| Formula | Symmetry | Case | Method | Remark | Substitutional energy [eV] |
|---|---|---|---|---|---|
| Ge₃Si | #160 | Sb replacing Ge (Sb_{Ge}) (next to 4 Ge), 1 out of 21 | SevenNet-l3i5 (machine-learned potential) | - | 0.5 |
| CaPbTi2O6 | P4mm | Ba substituting for Pb, 1 in 4 | GGA-PBE | - | -3.9 |
| indium gallium aluminum nitride (In₂Ga₃AlN₆) | #156 | O replacing N (O_{N}) (site 2 of 6), 1 out of 18 | r²SCAN+D4 | doubtful | -1.5 |
| In₄Al₄P₄Sb₃As | #160 | Mg replacing In (Mg_{In}) (next to 3 P and 1 Sb), 1 out of 8 | PBEsol+D3 | doubtful: it includes the strain energy of another functional's geometry | 0.0 |
| indium gallium aluminum nitride (InGa₃Al₂N₆) | #8 | C replacing N (C_{N}) (site 1 of 6), 1 out of 12 | GGA-PBE | - | 3.4 |
| TaNb3P4 | C2 | O substituting for P (site 3 of 3), 1 in 16 | MACE-MPA-0 (machine-learned potential) | - | 0.3 |
| GeSi7 | Pm | Bi substituting for Ge, 1 in 4 | GGA-PBEsol | doubtful: it includes the strain energy of another functional's geometry | 1.5 |
| Ga2InN3 | R3 | P substituting for N (site 1 of 4), 1 in 12 | LDA | doubtful: it includes the strain energy of another functional's geometry | 1.2 |
| CuGaTi2O6 | R3 | Sn substituting for Ga, 1 in 4 | GGA-PBE | - | 1.7 |
| Ta₂W₂GeSi₇ | #8 | As replacing Ge (As_{Ge}), 1 out of 4 | PET-OMat-S (machine-learned potential) | - | -0.2 |
| orthorhombic LiGaSe₂ | - | Br replacing Se (Br_{Se}) (site 1 of 2), 1 out of 16 | PET-OMat-S (machine-learned potential) | - | 0.2 |
| SnSi₄C₅ | #156 | N replacing C (N_{C}) (site 3 of 5), 1 out of 20 | PET-OMAD-S (machine-learned potential) | - | -1.3 |
| cubic ThO₂ | - | H replacing O (H_{O}), 1 out of 16 | r²SCAN | - | 6.5 |
| Hf₃CN₂ | #10 | B replacing N (B_{N}) (site 2 of 3), 1 out of 8 | GGA-PBEsol | - | 2.6 |
| copper manganese antimonide (CuMnSb) | #119 | Cd replacing Sb (Cd_{Sb}), 1 out of 8 | MACE-MPA-0 (machine-learned potential) | - | 0.8 |
| Ga₂NP | #156 | Se replacing P (Se_{P}), 1 out of 9 | PET-OMAD-S (machine-learned potential) | - | -0.3 |